Computed values

According to PBEsol, the (10-10) surface of cinnabar-type HgSe [P3121] (6.2 Å film) has a surface energy of 0.34 J/m².